{"compound": "Hg2SSe", "space_group": "Pmmn", "method": "MACE-MPA-0 (machine-learned potential)", "lowest optical phonon at the zone centre (negative if imaginary) [cm⁻¹]": -105.1}
{"compound": "SrY4Ag5", "space_group": "P4/mmm, no. 123", "method": "PET-OMat-S (machine-learned potential)", "lowest optical phonon at the zone centre (negative if imaginary) [cm⁻¹]": 32.41}
{"compound": "NiAu2InBi", "space_group": "P3m1, no. 156", "method": "MACE-MPA-0 (machine-learned potential)", "lowest optical phonon at the zone centre (negative if imaginary) [cm⁻¹]": 17.48}
{"compound": "Ga3Al5N7As", "space_group": "P3m1, no. 156", "method": "PET-OMat-S (machine-learned potential)", "lowest optical phonon at the zone centre (negative if imaginary) [cm⁻¹]": 28.63}
{"compound": "NiOF3", "space_group": "C2/m", "method": "rVV10", "lowest optical phonon at the zone centre (negative if imaginary) [cm⁻¹]": -92.58}
{"compound": "Pb3SSeTe", "space_group": "Imm2, no. 44", "method": "PET-OMAD-S (machine-learned potential)", "lowest optical phonon at the zone centre (negative if imaginary) [cm⁻¹]": -51.57}
{"compound": "wurtzite CdO", "space_group": "P63mc", "system": "+2% uniaxial strain along [11-20], other dimensions held", "method": "AM05", "lowest optical phonon at the zone centre (negative if imaginary) [cm⁻¹]": 60.44}
{"compound": "cubic double perovskite BYNO", "method": "PET-OMAD-S (machine-learned potential)", "lowest optical phonon at the zone centre (negative if imaginary) [cm⁻¹]": -89.56}
{"compound": "La2CoCuGe2", "space_group": "P-6m2, no. 187", "method": "PET-OMat-S (machine-learned potential)", "lowest optical phonon at the zone centre (negative if imaginary) [cm⁻¹]": 71.42}
{"compound": "ordered PtIn0.2Al0.8", "space_group": "P4/mmm, no. 123", "method": "PET-OMAD-S (machine-learned potential)", "lowest optical phonon at the zone centre (negative if imaginary) [cm⁻¹]": 26.53}
{"compound": "MoCo5PtAl", "space_group": "Amm2", "method": "MACE-MPA-0 (machine-learned potential)", "lowest optical phonon at the zone centre (negative if imaginary) [cm⁻¹]": 89.25}
{"compound": "YWO4", "space_group": "Cmmm, no. 65", "method": "SevenNet-l3i5 (machine-learned potential)", "lowest optical phonon at the zone centre (negative if imaginary) [cm⁻¹]": 83.36}
{"compound": "Sr3SnS4", "space_group": "Pm-3m", "method": "PET-MAD-S 1.6 (machine-learned potential)", "lowest optical phonon at the zone centre (negative if imaginary) [cm⁻¹]": -139.8}
{"compound": "Mg3WAu12", "space_group": "P4/mmm, no. 123", "method": "EAM (force field)", "lowest optical phonon at the zone centre (negative if imaginary) [cm⁻¹]": 28.43}
{"compound": "K2GeCl6", "space_group": "I4/m", "method": "DFT-PBEsol", "lowest optical phonon at the zone centre (negative if imaginary) [cm⁻¹]": 25.07}
{"compound": "Fe2PbSi", "space_group": "P4/mmm, no. 123", "method": "MACE-MPA-0 (machine-learned potential)", "lowest optical phonon at the zone centre (negative if imaginary) [cm⁻¹]": 42.60}
{"compound": "ordered SrCuSi0.5Ge2.5", "space_group": "Amm2, no. 38", "method": "MACE-MPA-0 (machine-learned potential)", "lowest optical phonon at the zone centre (negative if imaginary) [cm⁻¹]": 63.92}
{"compound": "Ni2CuSn", "space_group": "P4/mmm, no. 123", "method": "hybrid DFT (HSE06)", "lowest optical phonon at the zone centre (negative if imaginary) [cm⁻¹]": 135.9}
{"compound": "Fe2PdMn6", "space_group": "C2/m", "method": "SevenNet-0 (machine-learned potential)", "remark": "not the ground state", "lowest optical phonon at the zone centre (negative if imaginary) [cm⁻¹]": 72.69}
{"compound": "BaSr2SnO", "space_group": "P4/mmm, no. 123", "method": "DFT-PBEsol", "lowest optical phonon at the zone centre (negative if imaginary) [cm⁻¹]": 63.33}
{"compound": "Ca2Ni2Al", "space_group": "Immm, no. 71", "method": "MACE-MPA-0 (machine-learned potential)", "lowest optical phonon at the zone centre (negative if imaginary) [cm⁻¹]": 100.9}
{"compound": "C7H13Cl2N", "space_group": "P212121, no. 19", "method": "rVV10", "lowest optical phonon at the zone centre (negative if imaginary) [cm⁻¹]": 30.38}
{"compound": "Mg4IrNiIn2", "space_group": "P-6m2, no. 187", "method": "MACE-MPA-0 (machine-learned potential)", "lowest optical phonon at the zone centre (negative if imaginary) [cm⁻¹]": 57.47}
{"compound": "ScRhGeAl4", "space_group": "P4/mmm", "method": "DFT-PBEsol", "lowest optical phonon at the zone centre (negative if imaginary) [cm⁻¹]": 128.7}